Simulation summary

* gaseous PtF3, name: platinum trifluoride: ωB97X-D3(BJ) E<sub>ZPE</sub> 0.159 eV
* gaseous SiO⁻, doublet, anion of: silicon monoxide: ωB97X-D3(BJ) (remark: more diffuse functions might bind the anion more) E<sub>ZPE</sub> 0.069 eV, vibrational constant ω<sub>e</sub> 1113 cm-1
* gaseous Hf(SiCl3)Cl3⁻, doublet, anion of: trichloro(trichlorosilyl)hafnium: ωB97X-D3(BJ) E<sub>ZPE</sub> 0.235 eV, lowest vibrational frequency in the harmonic approximation 18 cm-1, highest harmonic frequency 521 cm-1
* gaseous AsBr2, name: arsenic dibromide: ωB97X-D3(BJ) E<sub>ZPE</sub> 0.046 eV
* gaseous HfCl3(NHtBu)⁻, doublet, anion of: (tert-butylamido)trichlorohafnium: ωB97X-D3(BJ) E<sub>ZPE</sub> 3.822 eV
* gaseous SbH2(tBu)⁻, doublet, anion of: (tert-butyl)dihydridoantimony: ωB97X-D3(BJ) (remark: the ion is at best metastable) E<sub>ZPE</sub> 3.558 eV
* gaseous AlH3(PH3), name: trihydrido(phosphine)aluminium: ωB97X-D3(BJ) E<sub>ZPE</sub> 1.284 eV, lowest vibrational frequency in the harmonic approximation 138 cm-1, highest harmonic frequency 2527 cm-1
* gaseous SiMe3(NCO), name: (isocyanato)trimethylsilane: ωB97X-D3(BJ) E<sub>ZPE</sub> 3.413 eV
* gaseous InCl(OEt)⁺, singlet, cation of: chloro(ethoxo)indium: ωB97X-D3(BJ) (remark: the ion is at best metastable) E<sub>ZPE</sub> 1.942 eV
* gaseous ZrCl3(NH2)⁻, doublet, anion of: amidotrichlorozirconium: ωB97X-D3(BJ) E<sub>ZPE</sub> 0.728 eV, lowest vibrational frequency in the harmonic approximation 39 cm-1, highest harmonic frequency 3635 cm-1
* gaseous TaCl(OMe)⁺, triplet, cation of: chloro(methoxo)tantalum: ωB97X-D3(BJ) E<sub>ZPE</sub> 1.179 eV, lowest vibrational frequency in the harmonic approximation 47 cm-1, highest harmonic frequency 3209 cm-1
* gaseous SO2Cl⁺, singlet, cation of: chlorodioxosulfur: ωB97X-D3(BJ) E<sub>ZPE</sub> 0.292 eV